Calculated properties

Within RPBE ΔSCF on r2SCAN+rVV10 geometries, an S atom (bonded to 2 C, and to Ru of the surface) of intact adsorbed thiophene on bare Ru(0001) slab (coverage 0.99 per nm²) (remark: not checked against measurements; at best metastable, as a reacted form is lower) is found to have a core-level S 2p3/2 binding-energy shift (relative to S bonded to 2 C in gaseous thiophene, after adding the adsorbate-free surface's work function) of -1.50 eV.
Within PBEsol ΔSCF on r2SCAN+rVV10 geometries, an S atom (in C2H5S; bonded to C, and to 3 Co of the surface) of reacted EtSH (split into C2H5S (on Co) and H (on Co)) on bare Co(0001) (coverage 1.19 per nm²) (remark: not checked against measurements; other products may be lower) is found to have a core-level S 2p3/2 binding-energy shift (relative to S bonded to H and C in gaseous EtSH, after adding the adsorbate-free surface's work function) of -1.79 eV.
Within r2SCAN ΔSCF on r2SCAN+rVV10 geometries, an S atom (bonded to 3 Ir of the surface) of adsorbed atomic S on bare Ir(111) slab (coverage 0.98 per nm²) (remark: not checked against measurements) is found to have a S 2p3/2 binding energy shift relative to S bonded to 2 H in gas-phase H2S, with the work function of the adsorbate-free surface added of -2.64 eV, a S 2p3/2 binding-energy shift excluding final-state relaxation, with the pre-adsorption surface work function added (reference: S bonded to 2 H in gas-phase H2S) of 2.02 eV and a S 2p3/2 binding-energy shift due to final-state effects, relative to sulfur bonded to 2 hydrogen atoms in gaseous H2S, after adding the work function of the surface without adsorbates of -4.66 eV.
Within r2SCAN ΔSCF on r2SCAN+rVV10 geometries, an S atom (in a molecule with no bond to the surface; bonded to H and C; accepting an H bond from O, donating an H bond to O) of intact adsorbed PhSH on OH-terminated amorphous SiO2 (4.1 OH nm⁻²) (coverage 0.69 per nm²) (remark: not checked against measurements; one small patch, and a learned potential made the glass; the surface is metastable, as it has a lower form) is found to have a core-level S 2p3/2 binding-energy shift (relative to S bonded to H and C in gaseous PhSH) of -0.32 eV, an initial-state part of the S 2p3/2 shift (relative to S bonded to H and C in gaseous PhSH) of 0.45 eV and a final-state (screening) part of the S 2p3/2 shift (relative to S bonded to H and C in gaseous PhSH) of -0.77 eV.